Computed values

According to PBEsol, the (001) surface of CsBH4 (space group F-43m) (3.6 Å film) has an E_vac − E_VBM of 6.23 eV.

At the MS-B86bl level, the (100) surface of ZrIn3 (space group I4/mmm) (10.6 Å film) shows an electron work function of 4.05 eV.

At the HISS level, the (010) surface of Sn5S6 (space group C2/m) (11.2 Å film) shows a calculated energy band gap of 1.26 eV.

According to r2SCAN, Eu2PBr (10-10) (space group #166) (film thickness 6.1 Å) (remark: doubtful: it includes the strain energy of another functional's geometry) has a surface energy σ of 0.82 J/m2.

According to PBEsol, Zn2SnSe2S2 (space group #3) has a reciprocal of the direction-averaged inverse hole effective mass of 0.281 m0, a median of the energy distribution of optical transitions of 4.817 eV and a ΔH_mix relative to Zn2SnSe4 (P-42m) and Zn2SnS4 (P-42m) of 4.897 meV atom⁻¹.

According to WC, AgGaClBr3 (space group P1) has a calculated energy band gap of 3.10 eV.

At the LDA level, Sb4As2Te3S (space group #8) (remark: doubtful: it includes the strain energy of another functional's geometry) shows a ΔH_mix relative to Sb2AsS2 (C2/m) and Sb2AsTe2 (C2/m) of 16.85 meV atom⁻¹.

At the LDA level, ordered GaP0.2Sb0.8 (100) (space group #44) (film thickness 6.3 Å) shows an E_vac − E_CBM of 4.85 eV.

According to HSE12s, a (001) film of Sc3GeS2 (about 11 Å thick ({110} on the underlying cubic axes), with Al for the outermost Sc) has an electron work function of 4.51 eV.

At the r2SCAN level, Fe2Co3Ni2 (100) (space group #12) (film thickness 7.7 Å) shows an electron work function of 4.12 eV.

At the LDA level, MgZnIn (11-20) (space group #187) (film thickness 9.3 Å) shows an electron work function of 4.32 eV.

At the r2SCAN level, HfSbTe (100) (space group #71) (film thickness 5.8 Å) shows a surface energy σ of 0.98 J/m2.

At the r2SCAN level, Al substituting for Cd (next to 4 Te) in Cd3Hg2STe4 (space group #1) (1 out of 9) (remark: doubtful) shows an energy of substitution of 0.55 eV.

At the MACE-MPA-0 (machine-learned potential) level, In substituting for Ge in Ca5GaGe2 (space group #140) (1 out of 8) shows an energy of substitution of 0.83 eV.

According to HSE06, a neutral B antisite on the Ni site in Hf3Rh3Ni2B (space group #189) (27 atoms/cell) has a mean density of states in a window of roughly ±0.4 eV centred on E_F of 0.249 states/eV per atom.

According to HSE06, a (10-10)-oriented film of Ca2Au6Sb (~11 Å thick, indexed on the ordered crystal's axes, outermost Au replaced by Pt) has an electron work function of 4.03 eV.

At the HSE12 level, a neutral Ti vacancy defect (next to 4 Cu and 4 Ru) in Ti3RuCu2 (space group #123) (24 atoms/cell) (remark: doubtful) shows a cell spin magnetic moment of 7.458 Bohr magnetons.

According to HSE06, the (010) surface plane of lead hafnate (PbHfO3) (space group #11) (film thickness 8.6 Å) has a surface energy σ of 0.76 J/m2.

According to r2SCAN, Pb substituting for Sb in Ca5Sb3 (space group #193) (1 out of 12) has a mean density of states in a window of roughly ±0.4 eV centred on E_F of 0.247 states/eV per atom.

Experiment gives MgTe (P63mc) a band gap of 3.49 eV (β, wurtzite, direct). According to WC, wurtzite magnesium telluride (space group #186) has a calculated width of the largest electronic gap close to E_F of 2.376 eV and a calculated energy separation between the highest filled and lowest empty states of 2.376 eV.

At the MACE-MPA-0 (machine-learned potential) level, LaYAu4 (space group #123) shows a volume of 23.0 Å^3/atom.

According to GAM, the (001) surface plane of plutonium monosilicide (PuSi) (space group #62) (film thickness 8.4 Å) has an electron work function of 3.56 eV.

At the mBEEF level, Br substituting for Te (site 3 of 3) in Au2GaTe3 (space group #9) (1 out of 18) shows a mean density of states in a window of roughly ±0.4 eV centred on E_F of 0.356 states/eV per atom.

At the HSE06 level, WCu4Al3 (110) (space group #123) (film thickness 7.8 Å) (remark: doubtful) shows an electron work function of 4.46 eV.